First-principles data

We ran vdW-DF3-opt2 on Zr6NbBi (Amm2) and found that its energy of formation is -0.1 eV/atom.
We ran r2SCAN+rVV10 on GeSeTe (Pmm2) (remark: doubtful: it includes the strain energy of another functional's geometry) and found that its energy of formation is -0.1 eV/atom.
We ran DFT (PBEsol) on Mg₅Rh₄Pd (P4/mmm, tetragonal) and found that its energy of formation is -0.5 eV/atom.
When CaPdGe₂ (Cmcm, orthorhombic) is calculated with PET-MAD-S 1.6 (machine-learned potential), the energy of formation is -0.6 eV/atom.
When Sr₄YPt₄ (C2/m, monoclinic) is calculated with DFT (PBEsol), the energy of formation is -0.7 eV/atom.
We ran DFT (PBEsol) on Al3B2P5 (Imm2) and found that its energy of formation is -0.3 eV/atom.
When Sr₄Pt₂Cd₆AlGa₇ (I4̄2m, tetragonal) is calculated with PET-MAD-S 1.6 (machine-learned potential), the energy of formation is -0.4 eV/atom.
We ran PET-OMat-S (machine-learned potential) on Zr₂I₅Br (Amm2, orthorhombic) (remark: doubtful: it includes the strain energy of another functional's geometry) and found that its energy of formation is -1.2 eV/atom.